compound & case & theory & remark & relative energy with respect to the ferroelectric Pca2_1 phase [meV per formula unit] \\
\hline
HfO$_2$ in the tetragonal P42/nmc structure with Sc replacing 3.12% of the cations and H replacing 1.56% of the anions & stress-free, one quasi-random Hf31ScO63H cell & HSE06 on r2SCAN+rVV10 geometries & the same calculation in r2SCAN+rVV10 missed its lab check & 74.3 \\
antipolar o-HfO$_2$ (Pbca) doped with 6.25 cat.% Gd and with F on 3.12% of the anion sites & stress-free, one quasi-random Hf30Gd2O62F2 cell & r2SCAN+rVV10 & not checked against measurements & -16.2 \\
La+P co-substituted Hf$_{0.5}$Zr$_{0.5}$O$_2$ with the tetragonal P42/nmc structure (cation-site fractions: 6.25% La, 6.25% P) & stress-free, one quasi-random Hf14Zr14La2P2O64 cell & LDA & the same calculation in r2SCAN+rVV10 missed its lab check; the polar phase is strongly distorted; a more distorted form of the stress-free polar phase is lower; the tetragonal cell is distorted, and is tetragonal only on average & -122.9 \\
non-polar Pbcn phase of HfO$_2$ with 3.12% of the cations replaced by Al and 3.12% by V & stress-free, one quasi-random Hf30AlVO64 cell & r2SCAN+rVV10 & not checked against measurements & 30.0 \\
antipolar o-HfO$_2$ (Pbca) with 12.5% Eu cation substitution compensated by 3.12% vacancies on the O sublattice & stress-free, one quasi-random Hf28Eu4O62 cell & HSE06 on r2SCAN+rVV10 geometries & not checked against measurements & -0.1 \\
yttrium and phosphorus co-doped HfO$_2$, monoclinic P21/c polymorph, 6.25% and 6.25% of cation sites respectively & stress-free, one quasi-random Hf28Y2P2O64 cell & r2SCAN & not checked against measurements & -60.1 \\
antipolar o-Hf$_{0.5}$Zr$_{0.5}$O$_2$ (Pbca) with 6.25% Li cation substitution compensated by 4.69% vacancies on the O sublattice & stress-free, one quasi-random Hf15Zr15Li2O61 cell & r2SCAN+rVV10 & not checked against measurements; the polar phase is strongly distorted & -6.9 \\
praseodymium-doped tetragonal Hf$_{0.5}$Zr$_{0.5}$O$_2$ (space group P42/nmc) with Pr on 18.8% of its cation sites and compensating vacancies on 4.69% of its O sites & stress-free, one quasi-random Hf13Zr13Pr6O61 cell & r2SCAN & the same calculation in r2SCAN+rVV10 missed its lab check; the polar phase is strongly distorted; the tetragonal cell is distorted, and is tetragonal only on average; nearer to cubic than to tetragonal & -50.2 \\
gadolinium-doped tetragonal Hf$_{0.25}$Zr$_{0.75}$O$_2$ (space group P42/nmc) with Gd on 12.5% of its cation sites and compensating vacancies on 3.12% of its O sites & stress-free, one quasi-random Zr21Hf7Gd4O62 cell & PBEsol & the same calculation in r2SCAN+rVV10 missed its lab check; the polar phase is strongly distorted; a more distorted form of the stress-free polar phase is lower & -50.2 \\
tetragonal (P42/nmc) ZrO2 with Si on 3.12% of the cation sites and Ce on 3.12% of the cation sites & stress-free, one quasi-random Zr30SiCeO64 cell & HSE06 on r2SCAN+rVV10 geometries & the same calculation in r2SCAN+rVV10 missed its lab check & -22.3 \\
nonpolar Pbcn phase of HfO$_2$ with 3.12% of the cations replaced by Al, 3.12% by Y and 1.56% of the O atoms removed for charge neutrality & stress-free, one quasi-random Hf30AlYO63 cell & r2SCAN & not checked against measurements & 24.1 \\
vacancy-compensated Tm-doped Hf$_{0.5}$Zr$_{0.5}$O$_2$ (monoclinic, P21/c) with 18.8% Tm on cation sites and 4.69% vacancies on O sites & stress-free, one quasi-random Hf13Zr13Tm6O61 cell & LDA & not checked against measurements; the polar phase is strongly distorted & -8.0 \\
non-polar Pbcn phase of Hf$_{0.5}$Zr$_{0.5}$O$_2$ with 3.12% of the cations replaced by Mg and 3.12% by W & stress-free, one quasi-random Hf15Zr15MgWO64 cell & r2SCAN & not checked against measurements & 25.8 \\
Sc+Mo co-substituted HfO$_2$ with the tetragonal P42/nmc structure (cation-site fractions: 12.5% Sc, 6.25% Mo) & stress-free, one quasi-random Hf26Sc4Mo2O64 cell & PBEsol & the same calculation in r2SCAN+rVV10 missed its lab check; the tetragonal cell is distorted, and is tetragonal only on average & 23.7 \\
antipolar o-ZrO$_2$ (Pbca) with 6.25% of cation sites occupied by Ba and 12.5% by Ta & stress-free, one quasi-random Zr26Ta4Ba2O64 cell & HSE06 on r2SCAN+rVV10 geometries & not checked against measurements & -8.8 \\
antipolar o-ZrO$_2$ (Pbca) with 9.38% of cation sites occupied by Sc and 9.38% by V & stress-free, one quasi-random Zr26Sc3V3O64 cell & LDA & not checked against measurements & 6.0 \\